{"formula": "CuZr2Ti", "sg": "P4mm", "xc": "PET-MAD-S 1.6 (machine-learned potential)", "C44 [GPa]": 59.13, "ν_VRH": 0.338, "polycrystalline longitudinal sound velocity [km/s]": 4.686, "polycrystalline transverse sound velocity [km/s]": 2.317, "θD from the mean sound velocity [K]": 291.5}
{"formula": "Zn4MgS3Te2", "sg": "R3m", "xc": "PET-OMat-S (machine-learned potential)", "C44 [GPa]": 13.98, "ν_VRH": 0.322, "polycrystalline longitudinal sound velocity [km/s]": 4.247, "polycrystalline transverse sound velocity [km/s]": 2.178, "θD from the mean sound velocity [K]": 250.0}
{"formula": "La2SrSe2F4", "sg": "I4/mmm", "xc": "SevenNet-0+D3(BJ) (machine-learned potential)", "C44 [GPa]": 28.61, "ν_VRH": 0.292, "polycrystalline longitudinal sound velocity [km/s]": 4.251, "polycrystalline transverse sound velocity [km/s]": 2.305, "θD from the mean sound velocity [K]": 287.8}
{"formula": "CoIr2Sc", "sg": "P4/mmm", "xc": "SevenNet-l3i5 (machine-learned potential)", "C44 [GPa]": 112.5, "ν_VRH": 0.351, "polycrystalline longitudinal sound velocity [km/s]": 4.730, "polycrystalline transverse sound velocity [km/s]": 2.266, "θD from the mean sound velocity [K]": 309.1}
{"formula": "NiCr4Ta5", "sg": "P4/mmm", "xc": "PET-OMat-S (machine-learned potential)", "C44 [GPa]": 47.50, "ν_VRH": 0.367, "polycrystalline longitudinal sound velocity [km/s]": 4.713, "polycrystalline transverse sound velocity [km/s]": 2.163, "θD from the mean sound velocity [K]": 295.6}
{"formula": "Pd2Pt5Mg", "sg": "I4/mmm", "xc": "MACE-MPA-0 (machine-learned potential)", "C44 [GPa]": 91.82, "ν_VRH": 0.334, "polycrystalline longitudinal sound velocity [km/s]": 4.146, "polycrystalline transverse sound velocity [km/s]": 2.068, "θD from the mean sound velocity [K]": 277.6}
{"formula": "Ga8P4As3Sb", "sg": "P3m1", "xc": "MACE-MPA-0 (machine-learned potential)", "C44 [GPa]": 31.57, "ν_VRH": 0.284, "empirically predicted hardness HV [GPa]": 5.349, "polycrystalline longitudinal sound velocity [km/s]": 5.029, "polycrystalline transverse sound velocity [km/s]": 2.764, "θD from the mean sound velocity [K]": 322.5}
{"formula": "B2Al2NP3", "sg": "P3m1", "xc": "r²SCAN", "C44 [GPa]": 66.56, "ν_VRH": 0.221, "empirically predicted hardness HV [GPa]": 14.06, "polycrystalline longitudinal sound velocity [km/s]": 9.620, "polycrystalline transverse sound velocity [km/s]": 5.755, "θD from the mean sound velocity [K]": 796.8}
{"formula": "Ni3Co", "sg": "I4/mmm", "xc": "SevenNet-l3i5 (machine-learned potential)", "C44 [GPa]": 144.9, "ν_VRH": 0.309, "polycrystalline longitudinal sound velocity [km/s]": 6.430, "polycrystalline transverse sound velocity [km/s]": 3.378, "θD from the mean sound velocity [K]": 508.3}
{"formula": "HfBi2CaO6", "sg": "R3", "xc": "MACE-MPA-0 (machine-learned potential)", "C44 [GPa]": 32.51, "ν_VRH": 0.341, "polycrystalline longitudinal sound velocity [km/s]": 3.952, "polycrystalline transverse sound velocity [km/s]": 1.943, "θD from the mean sound velocity [K]": 261.3}
{"formula": "HfPbN2O8", "sg": "P-3", "xc": "MACE-MPA-0 (machine-learned potential)", "C44 [GPa]": 26.81, "ν_VRH": 0.275, "polycrystalline longitudinal sound velocity [km/s]": 4.175, "polycrystalline transverse sound velocity [km/s]": 2.327, "θD from the mean sound velocity [K]": 334.8}
{"formula": "ZnHg2Cd2Se5", "sg": "I-4m2", "xc": "GGA-PBEsol", "C44 [GPa]": 23.70, "ν_VRH": 0.363, "polycrystalline longitudinal sound velocity [km/s]": 3.386, "polycrystalline transverse sound velocity [km/s]": 1.572, "θD from the mean sound velocity [K]": 175.0}
{"formula": "CuH4WNTe4", "sg": "I-4", "xc": "MACE-MPA-0+D3(BJ) (machine-learned potential)", "C44 [GPa]": 6.93, "ν_VRH": 0.349}
{"formula": "GaNiPdSc", "sg": "F-43m", "xc": "r²SCAN", "C44 [GPa]": 53.96, "ν_VRH": 0.382, "polycrystalline longitudinal sound velocity [km/s]": 4.961, "polycrystalline transverse sound velocity [km/s]": 2.170, "θD from the mean sound velocity [K]": 297.2}
{"formula": "ZnAg3", "sg": "Pm-3m", "xc": "r²SCAN", "C44 [GPa]": 46.98, "ν_VRH": 0.371, "polycrystalline longitudinal sound velocity [km/s]": 3.836, "polycrystalline transverse sound velocity [km/s]": 1.736, "θD from the mean sound velocity [K]": 228.7}
{"formula": "Sc5SeTe4", "sg": "R-3m", "xc": "MACE-MPA-0 (machine-learned potential)", "C44 [GPa]": 45.44, "ν_VRH": 0.296, "polycrystalline longitudinal sound velocity [km/s]": 4.269, "polycrystalline transverse sound velocity [km/s]": 2.299, "θD from the mean sound velocity [K]": 262.8}
{"formula": "Sr2Cu2ZnO2Se2", "sg": "I4/mmm", "xc": "MACE-MPA-0 (machine-learned potential)", "C44 [GPa]": 11.30, "ν_VRH": 0.343, "polycrystalline longitudinal sound velocity [km/s]": 4.084, "polycrystalline transverse sound velocity [km/s]": 1.994, "θD from the mean sound velocity [K]": 257.8}
{"formula": "Zn4Cd2S5Se", "sg": "P3m1", "xc": "PET-OMat-S (machine-learned potential)", "C44 [GPa]": 21.39, "ν_VRH": 0.316, "polycrystalline longitudinal sound velocity [km/s]": 4.561, "polycrystalline transverse sound velocity [km/s]": 2.364, "θD from the mean sound velocity [K]": 278.5}
{"formula": "Sr2ZnO3", "sg": "P-3m1", "case": "on the lattice of Ca2ZnO3", "xc": "SevenNet-l3i5 (machine-learned potential)", "C44 [GPa]": 79.17, "ν_VRH": 0.403, "polycrystalline longitudinal sound velocity [km/s]": 5.791, "polycrystalline transverse sound velocity [km/s]": 2.332, "θD from the mean sound velocity [K]": 337.1}
{"formula": "Pd5Fe3", "sg": "P4/mmm", "xc": "PET-OMat-S (machine-learned potential)", "C44 [GPa]": 87.63, "ν_VRH": 0.301, "polycrystalline longitudinal sound velocity [km/s]": 4.670, "polycrystalline transverse sound velocity [km/s]": 2.492, "θD from the mean sound velocity [K]": 342.2}
{"formula": "RbKHfCl6", "sg": "I-4", "xc": "PET-OMAD-S+D3(BJ) (machine-learned potential)", "C44 [GPa]": 8.19, "ν_VRH": 0.326, "polycrystalline longitudinal sound velocity [km/s]": 2.776, "polycrystalline transverse sound velocity [km/s]": 1.410, "θD from the mean sound velocity [K]": 158.9}
{"formula": "Ga3FeSc3Ge2", "sg": "P-62m", "xc": "SevenNet-l3i5 (machine-learned potential)", "C44 [GPa]": 44.41, "ν_VRH": 0.342, "polycrystalline longitudinal sound velocity [km/s]": 4.960, "polycrystalline transverse sound velocity [km/s]": 2.431, "θD from the mean sound velocity [K]": 315.5}
{"formula": "Fe2NbTi3", "sg": "P4/mmm", "xc": "SevenNet-0 (machine-learned potential)", "C44 [GPa]": 27.00, "ν_VRH": 0.418, "polycrystalline longitudinal sound velocity [km/s]": 5.555, "polycrystalline transverse sound velocity [km/s]": 2.081, "θD from the mean sound velocity [K]": 287.6}
{"formula": "Co2B3", "sg": "P6_3/mmc", "xc": "PET-OMat-S (machine-learned potential)", "C44 [GPa]": 217.7, "ν_VRH": 0.283, "polycrystalline longitudinal sound velocity [km/s]": 8.368, "polycrystalline transverse sound velocity [km/s]": 4.601, "θD from the mean sound velocity [K]": 763.1}
{"formula": "CuFeO3", "sg": "R-3", "xc": "PET-OMat-S (machine-learned potential)", "C44 [GPa]": 79.47, "ν_VRH": 0.312, "polycrystalline longitudinal sound velocity [km/s]": 7.095, "polycrystalline transverse sound velocity [km/s]": 3.708, "θD from the mean sound velocity [K]": 569.9}
{"formula": "Zn4Pt5Ni", "sg": "P4/mmm", "xc": "GGA-PBEsol", "C44 [GPa]": 95.99, "ν_VRH": 0.343, "polycrystalline longitudinal sound velocity [km/s]": 4.449, "polycrystalline transverse sound velocity [km/s]": 2.173, "θD from the mean sound velocity [K]": 303.4}
{"formula": "CsBe4Bi3", "sg": "P4/mmm", "xc": "r²SCAN", "C44 [GPa]": 19.06, "ν_VRH": 0.273, "polycrystalline longitudinal sound velocity [km/s]": 2.925, "polycrystalline transverse sound velocity [km/s]": 1.634, "θD from the mean sound velocity [K]": 184.8, "electronic density of states near the Fermi level (within about 0.2 eV) [states/eV per atom]": 0.044}
{"formula": "Sn5S2Te3", "sg": "R-3m", "xc": "PET-OMAD-S (machine-learned potential)", "C44 [GPa]": 42.93, "ν_VRH": 0.312, "polycrystalline longitudinal sound velocity [km/s]": 3.549, "polycrystalline transverse sound velocity [km/s]": 1.855, "θD from the mean sound velocity [K]": 203.9}
{"formula": "Al4Au4PdNi3Pt4", "sg": "I4mm", "xc": "PET-OMat-S (machine-learned potential)", "C44 [GPa]": 59.44, "ν_VRH": 0.370, "polycrystalline longitudinal sound velocity [km/s]": 4.029, "polycrystalline transverse sound velocity [km/s]": 1.829, "θD from the mean sound velocity [K]": 250.6}
{"formula": "Nb3Co2PtSi3", "sg": "P3m1", "xc": "SevenNet-l3i5 (machine-learned potential)", "C44 [GPa]": 46.26, "ν_VRH": 0.404, "polycrystalline longitudinal sound velocity [km/s]": 5.168, "polycrystalline transverse sound velocity [km/s]": 2.071, "θD from the mean sound velocity [K]": 277.3}
{"formula": "Pt5Mo3", "sg": "P4/mmm", "xc": "PET-OMat-S (machine-learned potential)", "C44 [GPa]": 114.9, "ν_VRH": 0.312, "polycrystalline longitudinal sound velocity [km/s]": 4.737, "polycrystalline transverse sound velocity [km/s]": 2.477, "θD from the mean sound velocity [K]": 331.3}
{"formula": "CuNi6Pt", "sg": "P4/mmm", "xc": "MACE-MPA-0 (machine-learned potential)", "C44 [GPa]": 124.7, "ν_VRH": 0.304, "polycrystalline longitudinal sound velocity [km/s]": 5.403, "polycrystalline transverse sound velocity [km/s]": 2.867, "θD from the mean sound velocity [K]": 420.1}